First-principles data

[DFT (r2SCAN)] Lu3ScSb4 (space group Pm-3m), -1.5% uniaxial strain along [111] (remark: doubtful): energy relative to the unstrained structure = 0.438 meV atom⁻¹
[MACE-MPA-0 (machine-learned potential)] β-Pt2Si, shear strain of +4.5% between the [1-100] and [11-20] directions: energy relative to the unstrained structure = 0.234 meV atom⁻¹, τ = 0.289 GPa
[DFT (r2SCAN)] Pb4Cd2TeSSe4 (space group C2), +0.8% biaxial strain in the (100) plane: energy relative to the unstrained structure = 0.667 meV atom⁻¹, average of the two in-plane principal stresses (tension taken as positive) = 0.540 GPa
[DFT (r2SCAN)] AlIn3SbP2As (space group Ima2, orthorhombic), +2% (001) biaxial strain, out-of-plane dimension fixed: energy relative to the unstrained structure = 8.831 meV atom⁻¹, average of the two in-plane principal stresses (tension taken as positive) = 2.519 GPa
[DFT (PBEsol)] Co4N (space group Pm-3m, cubic), +1% strain applied along the [001] axis: energy relative to the unstrained structure = 1.167 meV atom⁻¹, σ (uniaxial, tension positive) = 3.733 GPa
[MACE-MPA-0 (machine-learned potential)] Al2PdIr2MnTi2 (space group P-4m2, tetragonal), +2.4% (001) biaxial strain, out-of-plane dimension fixed: energy relative to the unstrained structure = 18.27 meV atom⁻¹, average of the two in-plane principal stresses (tension taken as positive) = 7.890 GPa
[DFT (PBEsol)] VMgO3 (space group Cmcm, orthorhombic), (010)-plane biaxial strain: -3% (remark: doubtful: two programs disagree under PBEsol): energy relative to the unstrained structure = 16.33 meV atom⁻¹
[r²SCAN+rVV10] Sn3O4 (space group P21/c), -3% biaxial strain in the (100) plane: energy relative to the unstrained structure = 17.57 meV atom⁻¹, average of the two in-plane principal stresses (tension taken as positive) = -5.653 GPa